DFT (LDA) predicts that Rb2PoCl6 in Fm-3m has a lowest optical phonon at the zone centre (negative if imaginary) of -35.53 cm⁻¹.